Computed values

Compound	Space group	Case	Functional	Remark	Result
Al₆Ti₃ZrHf₂	#12	-	PET-OMat-S (machine-learned potential)	-	transverse elastic wave velocity in the polycrystal 3.195 km s⁻¹; θD from elastic constants 406.5 K
BiRhTi	#216	-	WC	-	electron band mass 0.68 m_0
Fe₂MgO₃	#71	-	vdW-DF-cx	-	calculated energy band gap 0.00 eV
Co2PdNi3As3	Amm2	-	HSE06 hybrid DFT	-	ΔEf -0.20 eV per atom
HfRhNiSn	F-43m	-	HISS	-	second-order elastic constant C44 64.41 GPa; polycrystalline Poisson's ratio ν (Hill average) 0.395
Zn₃BeTe₄	#215	-	HSE06 hybrid DFT	-	calculated Eg^dir 2.714 eV
CuTa₅	#65	-	r2SCAN+D3(BJ)-ATM	-	atomic volume 17.0 Å^3/atom
Ni₅Co	#189	on the lattice of CoPd5	SevenNet-0 (machine-learned potential)	-	softest optical mode frequency at q = 0 (negative if unstable) -39.52 cm^-1
GaCuHf	#187	-	WC	-	DOS within ~0.2 eV of EF 0.297 states/eV per atom
ordered In₀.₂₅Ga₀.₇₅P₀.₅Sb₀.₅	#5	-	DFT (PBEsol)	-	ΔEf -0.20 eV per atom
LaPtP	P-6m2	-	HSE06 hybrid DFT	-	DOS within ~0.2 eV of EF 0.284 states/eV per atom; average vF 3.764 10⁵ m/s
Mg4S2SeTe	Amm2	-	DFT (PBEsol)	-	K0 48 GPa
ZnMg₂O₃	#71	+0.8% uniaxial strain along [001]	rigid-ion Morse (force field)	-	elastic strain energy 0.489 meV per atom; σ_uniaxial (tensile > 0) 2.080 GPa
CaHe₂TiF₆	#225	-	r2SCAN+D3(BJ)	-	softest optical mode frequency at q = 0 (negative if unstable) 42.41 cm^-1; average electronic part of the relative permittivity 2.096; orientationally averaged refractive index in the long-wavelength limit 1.448; birefringence (ne − no) 0.000
Ga₃Al₃InP₄Sb₃	#8	-	DFT-LDA	doubtful: it includes the strain energy of another functional's geometry	alloy formation enthalpy from the Cm parent compounds InGa₆P₄Sb₃ and InAl₆P₄Sb₃ 1.820 meV per atom
BiTeF	#186	+2% biaxial strain in the (0001) plane	r2SCAN meta-GGA	-	ε(0) 63.6
AgBSe₂	#122	-	DFT (PBEsol)	-	electron band mass 0.37 m_0
Mg3ZrIr4	Im-3m	-	r2SCAN meta-GGA	-	atomic volume 15.5 Å^3/atom
ordered Mg₀.₂₅Zn₀.₂₅Cd₀.₂₅Hg₀.₂₅Se	#82	-	rev-vdW-DF2	-	ΔEf -0.64 eV per atom
Ni₃Co	#166	+2.4% biaxial strain in the (0001) plane	EAM (force field)	-	elastic strain energy 10.81 meV per atom; half-trace of the in-plane stress tensor (compression negative) 6.372 GPa
HfSnO4	P-421m	2 + 2 superlattice	HSE06+BSE	-	refractive index at λ = 589 nm from the Bethe–Salpeter equation 2.051
Na3ClBr2	P-3m1	-	WC	-	calculated energy band gap 4.07 eV
Cs4TeHI	I4mm	-	DFT (PBEsol)	-	GH 5.12 GPa; VRH Young's modulus 13.29 GPa; second-order elastic constant C11 18.43 GPa; second-order elastic constant C12 3.82 GPa; second-order elastic constant C13 8.88 GPa; second-order elastic constant C33 20.13 GPa
AuGeBi	P3m1	-	SOGGA	-	DOS within ~0.2 eV of EF 0.440 states/eV per atom; average vF 10.33 10⁵ m/s